Computed values

At the MS0 level, HfTiN2S (I4mm) (-0.5% biaxial strain in the (001) plane) shows an energy relative to the unstrained cell of 0.892 meV/atom and a mean in-plane stress, positive in tension of -1.198 GPa.